Simulation summary

compound; system; functional; remark; diagonal component of the surface stress tensor along the 5.06 Å cell edge (tension positive) [N/m]; surface stress component perpendicular to the 5.06 Å axis (positive in tension) [N/m]; abs. shear surface stress (along the 5.06 Å cell axis) [N/m]
t-Hf0.5Zr0.5O2 (110) slab in vacuum (P42/nmc, 2 cation layers); indexed on a 3.6 × 3.6 × 5.2 Å cell, Hf and Zr in alternate planes, bare, held to its symmetry; r2SCAN+rVV10; "not checked against measurements; keeps its phase only while its symmetry is held"; 4.67; 3.85; 0.01